Computed values

pristine (0001) facet of α-phase Al2O3, surface O atom (bonded to 3 Al, and to C of the adsorbate; level with the adsorbate-free surface's top heavy atom) beside intact adsorbed CO2, θ = 0.73 nm⁻²; HSE06 ΔSCF on r2SCAN+rVV10 geometries; EB(O 1s) (adsorbate-free surface E_vac = 0, calibrated to one experimental line) 538.41 eV; O 1s binding energy shift relative to the substrate peak 3.18 eV
adsorbed TaCl5 on ε-TaN(10-11) (N termination); RPBE//rev-vdW-DF2 (remark: the same calculation in rev-vdW-DF2 missed its lab check); adsorption energy E_ads (negative = bound) -2.21 eV; formation energy w.r.t. Ta(s) + HCl(g) + H2(g) -5.96 eV
IrSi deposition on the Si-terminated (011) face of IrSi (indexed with b < a < c) by thermal ALD with successive exposures to Ir(CH2CHCH2)3 and Si3H8, doses: 10 Pa for 2 s then 100 Pa for 10 s, with 5 s purges; a mean-field microkinetic model on optB88-vdW//rev-vdW-DF2 (worse than guessing on published processes) (remark: this model missed its lab check; growth from the precursor alone may be false; the model has no sink for the precursor's carbon, so any that stays limits growth; unlimited, CVD-like growth from an endless supply of gas, off the film's composition, with solid C favoured); net GPC (Ir, 300 °C) 7.8 atoms/nm²; net GPC (Si, 300 °C) 13 atoms/nm²; net GPC (Ir, 400 °C) 120 atoms/nm²; net GPC (Si, 400 °C) 200 atoms/nm²
a-SiO2 slab with 4.1 surface OH per nm², reaction O-[C3H9Si]* + HfCp(OMe)3 → O-Hf(C5H5)(OMe)2* + [C3H9Si]OMe (HfCp(OMe)3 = (cyclopentadienyl)trimethoxohafnium) at a full inhibitor layer of (dimethylamino)trimethylsilane (bound by SiMe3(NMe2) + H* → SiC3H9* + C2H7N; 2.8 per nm²), simulation cell cross-section 1.45 nm²; r2SCAN+rVV10 (remark: one patch of a glass that a learned potential made; the slab has a lower form); Bader charge on the reacting Si atom in the transition state 2.99 e; Bader charge on the reacting Hf atom in the transition state 2.56 e
bare Co(0001), O atom (in MoO2; bonded to Mo) of the adsorbed product of the step MoO2Cl* → MoO2* + Cl* (earlier: MoO2Cl2 dissociates at its bond to Cl), coverage 1.19 per nm²; r2SCAN ΔSCF on r2SCAN+rVV10 geometries (remark: not checked against measurements; the product may have lower forms); BE(O 1s) + Φ(adsorbate-free surface) − BE(O 1s, O bonded to Mo in MoO2Cl2 gas) -4.05 eV; O 1s initial-state shift vs. Mo-bound O in MoO2Cl2(g), adsorbate-free surface work function added -1.13 eV; final-state effect on the O 1s core-electron binding energy shift from O bonded to Mo in gaseous MoO2Cl2, with energy scales aligned by adding the adsorbate-free surface's work function -2.92 eV
gas-phase dissociative electron attachment e⁻ + AsMe2(SMe) → AsMe(SMe) + CH3⁻; ωB97M-V//ωB97X-D3(BJ) (remark: not checked against measurements); thermochemical threshold at 0 K 2.52 eV
amorphous Si3N4 with 4.3 NH2 and 4.3 NH per nm², reaction [CH3O3S]* + MoO2Cl2 → Cl* + [CH3O3S]MoO2Cl at a full inhibitor layer of methanesulfonic acid (bound by MeSO3H + NH2* → CH3SO3* + NH3; 3.4 per nm²), less one molecule per cell,, 1.16 nm² cell; r2SCAN+rVV10 (remark: one patch of a glass that a learned potential made; the slab has a lower form); Bader charge on the reacting Si atom in the transition state 3.10 e; Bader charge on the reacting O atom in the transition state -1.44 e; Bader charge on the reacting Mo atom in the transition state 2.50 e; Bader charge on the reacting Cl atom in the transition state -0.69 e
B adatom on free-standing monolayer h-BN; rev-vdW-DF2 (remark: not checked against measurements); formation energy in the 0 charge state from α-B 5.51 eV; formation energy at q = 0 under boron-rich conditions 5.51 eV; formation energy at q = 0 under nitrogen-rich conditions 8.06 eV
reaction AlCpCl* → Al(Cp)* + Cl* on Al-terminated θ-CuAl2(001); rev-vdW-DF2; Al-Cl bond length in the transition state (breaking bond) 2.59 Å; magnitude of the TS imaginary frequency with the slab atoms held fixed 48 cm-1; ZPE correction to the forward barrier -0.07 eV
cyclo[C(CHCH)CHCHCHCH]* + O* → cyclo[C(CHC)CHCHCHCH]* + OH* on Ru(10-11); harmonic transition-state theory on optB88-vdW//rev-vdW-DF2 (remark: the same calculation in rev-vdW-DF2 missed its lab check on barriers); log10(kf/s⁻¹) at 200 °C, per site at unit coverages -0.7; log10(kf/s⁻¹) at 300 °C, per site at unit coverages 1.8; log10(kf/s⁻¹) at 400 °C, per site at unit coverages 3.5; log10 of the site-normalized backward rate constant in s⁻¹ at unit coverages, 300 °C 3.4
H3O⁺-mediated Si–N hydrolysis in the SiN_x cluster model Si(NHSiH3)2(NH2)-NHSiH3 in aqueous acid, 3 additional explicit H₂O, etchant at 1 mol L⁻¹, associative reaction path; r2SCAN-D4/SMD//B3LYP-D4 (remark: this method missed its lab check; the change with temperature is unreliable; ωB97M-V's Si-N barriers are far below those from measured etch rates); log10 of the reaction rate per bond in 1/s from the Eyring equation at 80 °C with 1 M etchant 7.8; log10 of the reaction rate per bond in 1/s from the Eyring equation at 160 °C with 1 M etchant 7.9
aqueous conversion of [Ag(C3H2O4)(H2O)]⁻ (T-shaped, singlet, ligand bound by 2 carboxyl O) to [Ag(C3H2O4)(H2O)2]⁻ (T-shaped, singlet, ligand bound by 1 carboxyl O), balanced by liquid water; ligand, in any protonation state: malonate; ωB97M-V/SMD//B3LYP-D4 with 12 explicit outer waters and a learned potential's vibrations (remark: not checked against measurements; unsure by about 10 kJ/mol); standard Gibbs energy difference (products − reactants) at 25 °C 4.0 kJ/mol
yttrium- and chlorine-doped TiO2 anatase (2 Y in place of titanium and 2 Cl in place of oxygen in 8 formula units), lowest-energy arrangement identified, zero stress, space group P-1, ideal anatase cell setting with a ≤ b; DFT-PBEsol (remark: the same calculation in PBEsol on the r2SCAN+rVV10 structure missed its lab check; functionals give different forms of the anatase cell); optical dielectric constant along the a axis 5.55; electronic dielectric constant ε∞ along b 5.13; high-frequency dielectric constant along c 5.08
substitutional F at the O site in a-InGaZnO with In:Ga:Zn = 4:2:3, O site with d(O–Ga) = 1.83 Å, d(O–Zn) = 2.03 Å, d(O–In) = 2.18 Å in the defect-free cell; DD-PBE0 (remark: a learned potential made the glass; not checked against measurements; one site in one model); ΔE for filling V_O with ½F2 (q = 0 → +1, EF = E_CBM, negative if favorable) -4.69 eV; ΔE for filling V_O with ½F2 (q = +2 → +1, EF = E_CBM, negative if favorable) -5.38 eV
a-InGaZnO (In:Ga:Zn = 1:3:2), Ga atom (bonded to 4 O at 1.81 to 1.94 Å), non-defective cell, melt-quench realization 3; r2SCAN with semicore states (remark: such values missed their lab check; a learned potential made the glass); ⁷¹Ga quadrupole coupling C_Q (eQV_zz/h) -19.6 MHz
Sn_Mo in free-standing monolayer 2H-MoS2; rev-vdW-DF2 (remark: not checked against measurements); formation energy when neutral (from α-Sn and bcc Mo) 5.36 eV
elementary step cyclo[CCHCHCHCH]* ⟶ CHCHCHCCH* on the Al-terminated (100) facet of RuAl; optB88-vdW//rev-vdW-DF2 (remark: not checked against measurements); reaction energy at infinite separation of the adsorbed species 0.73 eV
a-InGaZnO (In:Ga:Zn = 5:1:3), O atom (neighbours Ga at 1.88 Å (which has 3 O), Ga at 1.91 Å (4 O), Zn at 2.10 Å (5 O), In at 2.33 Å (5 O); 2.9 Å from the defect) at an O vacancy (charge +1; the missing O was bonded to 1 Ga and 2 Zn; nearest metals Ga at 1.8 Å, Zn at 2.0 Å, Zn at 2.2 Å, In at 2.9 Å and Ga at 3.4 Å); HSE06 on r2SCAN geometries (remark: a learned potential made the glass; this form is never the stable one in HSE06); integrated s spin density within the atom's PAW sphere 0.004 electrons; atomic p spin population (PAW sphere) 0.035 electrons
Si(100)(2×1) with two F atoms per dimer (one on each Si), etch step (*Si)2(*SiF)SiF + CF2(g) → (*Si)2SiF-CF2-*SiF (CF2 inserting into the Si-Si dimer bond), supercell cross-section 1.18 nm²; HSE06-D3(BJ)//r2SCAN+rVV10 (remark: not checked against measurements); adsorption energy ΔE_ads of the unreacted species (more negative = more strongly bound) -0.27 eV; reaction energy from separated reactants to product -2.51 eV
polar o-ZrO2 co-doped on the cation sublattice with Sr (6.25%) and Mo (6.25%), 0 GPa, Zr28Sr2Mo2O64 quasirandom supercell, single configuration, single domain, 1-axis on the long axis, 3-axis on the polarization vector as defined from cubic fluorite; DFT-r2SCAN (remark: not checked against measurements; the polar phase is strongly distorted; uncertain, as one strain is very soft); d31 piezoelectric coefficient -38.4 pm/V; d32 piezoelectric coefficient -19.7 pm/V; d15 piezoelectric coefficient -11.1 pm/V; d24 piezoelectric coefficient 25.3 pm/V
rhombohedral GeTe, Na_Ge center, chemical potentials referenced to the elemental phases; DFT-HSE06 (remark: not checked against measurements); defect formation energy at mid-gap -1.81 eV; preferred defect charge q with the electron chemical potential at mid-gap -1 e; formation energy in the -1 charge state with the Fermi level at the valence band maximum -1.45 eV
(CH3)2NNH2 adsorbed on Rh(111); r2SCAN+rVV10//rev-vdW-DF2 (remark: the same calculation in rev-vdW-DF2 missed its lab check; the slab's lower magnetic state isn't used); adsorption energy E_ads (negative = bound) -1.99 eV; formation energy referenced to gas-phase CH4, NH3 and H2 1.76 eV
isolated system of one neutral sulfur atom and one neutral krypton atom, collision: head-on, energy: CM frame, electronic state: lowest found; scalar-relativistic MP2 (remark: not checked against measurements); distance of closest approach at 1000 eV 0.525 Å
gas-phase dissociative ionization e⁻ + Ir(acac)3 → Ir(acac)2 + acac⁺ (rearranged) + 2 e⁻, acac: acetylacetonato; B2GP-PLYP-D3(BJ)//ωB97X-D3(BJ) (remark: not checked against measurements); thermochemical threshold at 0 K 11.79 eV
reaction Si2H6* → SiH3SiH2* + H* on Si-terminated CoSi2(111) precovered with 3.6 CO per nm², cell cross-section 1.12 nm^2; r2SCAN+rVV10//rev-vdW-DF2 (remark: not checked against measurements); reaction energy at infinite separation of the adsorbed species -0.73 eV
TlMo3Te3 in P63/m, r2SCAN structure; DFT-HSE06 (remark: without dispersion, so weakly bound layers or chains may lie too far apart; its Fermi surface is small, so slight doping could change this greatly; this method found a gap on its coarse mesh, which may be false); areal ballistic conductance for transport normal to the (0001) plane 0.0950 ×10¹⁵ S/m²; areal ballistic conductance for transport normal to the (10-10) plane 0.00464 ×10¹⁵ S/m²; areal ballistic conductance for transport normal to the (11-20) plane 0.00473 ×10¹⁵ S/m²; areal ballistic conductance for transport normal to the (10-11) plane 0.0834 ×10¹⁵ S/m²
amorphous WO3 slab with a surface OH density of 4.1 per nm², modeling the native oxide on tungsten, reaction pyridine → C5H5N(H)* (in which the surface's O-H bond parts, with what it took from the surface in brackets), simulation cell cross-section 1.46 nm²; r2SCAN+rVV10 (remark: not checked against measurements; one patch of a glass that a learned potential made); final-state energy with products adsorbed, relative to reactants at infinite separation -1.39 eV
HF2⁻ attack on GeH3-OH in aqueous solution with Ge–O bond cleavage, explicit solvation by 3 further H2O, 1 mol dm⁻³ etchant, associative mechanism as an alternative to the lowest route found; r2SCAN-D4/SMD//B3LYP-D4 (remark: this method missed its lab check; rough, as a constrained structure stands in for a saddle); largest free energy barrier at 25 °C measured from the reactants or any preceding minimum 64.0 kJ/mol
aqueous Ge-Sn scission with F⁻ as the etching species (GeF3-SnH3 cluster for GeSn), 3 additional explicit H₂O, etchant at 1 mol L⁻¹, associative reaction path; r2SCAN-D4/SMD//B3LYP-D4 (remark: this method missed its lab check); largest free energy barrier at 25 °C measured from the reactants or any preceding minimum 100.4 kJ/mol; log10 of the reaction rate per bond in 1/s from the Eyring equation at 25 °C with 1 M etchant -4.8
gas-phase dissociation Hf(OMe)4(CO) → Hf(OMe)4 + CO; B2GP-PLYP-D3(BJ)//ωB97X-D3(BJ) (remark: not checked against measurements); D_0 0.11 eV
Sr-doped anatase TiO2 with 1 Sr on the Ti sublattice and 2 H at interstitial sites per 8 f.u., lowest-energy configuration in the search, zero-stress geometry, symmetry P2, a ≤ b along the parent anatase axes, single-domain crystal at constant strain, 0 K; DFT-PBEsol (remark: the same calculation in r2SCAN+rVV10 missed its lab check); mean static relative permittivity 32.9; static relative permittivity along the a axis 36.8; b-axis static dielectric constant 36.8; static dielectric constant along c 25.0
Hf5Si4 in P41212; optB88-vdW//rev-vdW-DF2; enthalpy of formation at 298 K (harmonic approximation) -0.727 eV/atom